1. AuGeP (space group C2, No. 5): r2SCAN max. longitudinal piezo coefficient e 0.26 C/m2, maximum longitudinal piezoelectric strain constant 2.0 pC/N, max. piezo charge constant d (shear mode) 4.8 pC/N, magnitude of the hydrostatic piezoelectric strain constant 0.2 pC/N, piezoelectric voltage constant g33 maximized over crystal orientation 9.3 mV m/N, max. coupling kt² 0.1 %
2. Li2Si2O5 (space group Ccc2, No. 37): r2SCAN max. longitudinal piezo coefficient e 0.63 C/m2, maximum longitudinal piezoelectric strain constant 5.7 pC/N, max. piezo charge constant d (shear mode) 8.1 pC/N, magnitude of the hydrostatic piezoelectric strain constant 0.2 pC/N, piezoelectric voltage constant g33 maximized over crystal orientation 108 mV m/N, max. coupling kt² 5.3 %
3. ZnH4C4O4 (space group C2, No. 5): r2SCAN max. longitudinal piezo coefficient e 0.40 C/m2, magnitude of the hydrostatic piezoelectric strain constant 9.3 pC/N, max. coupling kt² 6.7 %, maximum thickness-shear-mode (TSM) coupling coefficient k² 11.9 %, maximum e31,f 0.12 C/m2, highest figure of merit for piezoelectric energy harvesting 0.38 GPa
4. VCu3Se2S2 (space group Cmm2, No. 35): r2SCAN max. longitudinal piezo coefficient e 0.15 C/m2, maximum longitudinal piezoelectric strain constant 3.5 pC/N, max. piezo charge constant d (shear mode) 6.6 pC/N, magnitude of the hydrostatic piezoelectric strain constant 0.4 pC/N, piezoelectric voltage constant g33 maximized over crystal orientation 51.3 mV m/N, max. coupling kt² 0.5 %
5. Al3CuAs2Se2 (space group P-4m2, No. 115): r2SCAN max. longitudinal piezo coefficient e 0.01 C/m2, maximum longitudinal piezoelectric strain constant 0.1 pC/N, max. piezo charge constant d (shear mode) 0.2 pC/N, magnitude of the hydrostatic piezoelectric strain constant 0.0 pC/N, piezoelectric voltage constant g33 maximized over crystal orientation 1.1 mV m/N, max. coupling kt² 0.0 %
6. V5CoO12 (space group P1, No. 1): r2SCAN+U and HSE06 max. longitudinal piezo coefficient e 0.61 C/m2, maximum longitudinal piezoelectric strain constant 5.6 pC/N, max. piezo charge constant d (shear mode) 8.7 pC/N, magnitude of the hydrostatic piezoelectric strain constant 4.1 pC/N, piezoelectric voltage constant g33 maximized over crystal orientation 46.1 mV m/N, max. coupling kt² 2.5 %
7. polar Dion–Jacobson phase Nb2NdCsO7: r2SCAN max. longitudinal piezo coefficient e 1.66 C/m2, maximum longitudinal piezoelectric strain constant 10.1 pC/N, max. piezo charge constant d (shear mode) 21.3 pC/N, magnitude of the hydrostatic piezoelectric strain constant 4.2 pC/N, piezoelectric voltage constant g33 maximized over crystal orientation 38.6 mV m/N, max. coupling kt² 5.6 %
8. Ag2AsPSe4 (space group P1, No. 1): r2SCAN+rVV10 and r2SCAN max. longitudinal piezo coefficient e 0.27 C/m2, magnitude of the hydrostatic piezoelectric strain constant 9.4 pC/N, max. coupling kt² 2.5 %, maximum thickness-shear-mode (TSM) coupling coefficient k² 3.2 %, maximum e31,f 0.21 C/m2, highest figure of merit for piezoelectric energy harvesting 0.58 GPa
9. GaMgF5 (space group C222_1, No. 20): r2SCAN max. longitudinal piezo coefficient e 0.18 C/m2, maximum longitudinal piezoelectric strain constant 1.4 pC/N, max. piezo charge constant d (shear mode) 7.5 pC/N, magnitude of the hydrostatic piezoelectric strain constant 0.0 pC/N, piezoelectric voltage constant g33 maximized over crystal orientation 24.5 mV m/N, max. coupling kt² 0.3 %
10. Ga5La3SiO14 (space group P3, No. 143): r2SCAN max. longitudinal piezo coefficient e 3.51 C/m2, maximum longitudinal piezoelectric strain constant 18.3 pC/N, max. piezo charge constant d (shear mode) 25.0 pC/N, piezoelectric voltage constant g33 maximized over crystal orientation 77.0 mV m/N, max. coupling kt² 16.6 %, maximum thickness-shear-mode (TSM) coupling coefficient k² 8.4 %
11. TiZr3Pb4O12 (space group P1, No. 1): r2SCAN max. longitudinal piezo coefficient e 9.84 C/m2, piezoelectric voltage constant g33 maximized over crystal orientation 101 mV m/N, max. coupling kt² 57.7 %, maximum thickness-shear-mode (TSM) coupling coefficient k² 76.5 %
12. CuNd3SiS7 (space group P6_3, No. 173): r2SCAN max. longitudinal piezo coefficient e 0.69 C/m2, maximum longitudinal piezoelectric strain constant 11.7 pC/N, max. piezo charge constant d (shear mode) 14.9 pC/N, magnitude of the hydrostatic piezoelectric strain constant 0.0 pC/N, piezoelectric voltage constant g33 maximized over crystal orientation 78.4 mV m/N, max. coupling kt² 3.1 %
13. CrTbO4 (space group I4_122, No. 98): r2SCAN+U and HSE06 max. longitudinal piezo coefficient e 0.00 C/m2, maximum longitudinal piezoelectric strain constant 0.0 pC/N, max. piezo charge constant d (shear mode) 2.8 pC/N, magnitude of the hydrostatic piezoelectric strain constant 0.0 pC/N, piezoelectric voltage constant g33 maximized over crystal orientation 0.0 mV m/N, max. coupling kt² 0.0 %
14. WTe2 (space group R3m): r2SCAN+rVV10 and r2SCAN max. longitudinal piezo coefficient e 0.43 C/m2, maximum longitudinal piezoelectric strain constant 3.8 pC/N, max. piezo charge constant d (shear mode) 7.7 pC/N, magnitude of the hydrostatic piezoelectric strain constant 2.3 pC/N, piezoelectric voltage constant g33 maximized over crystal orientation 38.5 mV m/N, max. coupling kt² 0.8 %
15. MoW3Se6S2 (space group P3m1, No. 156): r2SCAN+rVV10 and r2SCAN max. longitudinal piezo coefficient e 0.04 C/m2, maximum longitudinal piezoelectric strain constant 0.3 pC/N, max. piezo charge constant d (shear mode) 0.5 pC/N, magnitude of the hydrostatic piezoelectric strain constant 0.0 pC/N, piezoelectric voltage constant g33 maximized over crystal orientation 2.0 mV m/N, max. coupling kt² 0.0 %
16. AgBiCu2F8 (space group I422): r2SCAN and HSE06 max. longitudinal piezo coefficient e 0.00 C/m2, maximum longitudinal piezoelectric strain constant 0.0 pC/N, magnitude of the hydrostatic piezoelectric strain constant 0.0 pC/N, piezoelectric voltage constant g33 maximized over crystal orientation 0.0 mV m/N, max. coupling kt² 0.0 %, maximum e31,f 0.51 C/m2